A lithium-on-zinc substitution complexed with a tungsten-on-indium substitution in InGaZnO₄ [No. 10] (Ga and Zn ordered in rows, charge +2, on the In site with 6 O at 2.15 to 2.21 Å, atom: O with 1 W at 1.84 Å, 1 Li at 2.22 Å and 2 In at 2.29 to 2.42 Å, 1.8 Å from the defect) was studied in PBEsol ΔSCF on r2SCAN geometries (remark: such values missed their lab check), where its O 1s XPS chemical shift vs. the equivalent site in the defect-free crystal equals 1.13 eV and its O 1s core-level binding energy shift relative to the average over O sites in the perfect crystal equals 0.89 eV.